Simulation summary

compound	symmetry	system	method	remark	ΔE relative to the Cmm2 ordered structure (50% unlike pairs) [meV per atom]
ordered Ta0.5Nb0.5WSi4	Cmmm	ordered, space group Cmmm, 50% unlike pairs	LAK	doubtful: it includes the strain energy of another functional's geometry	2.728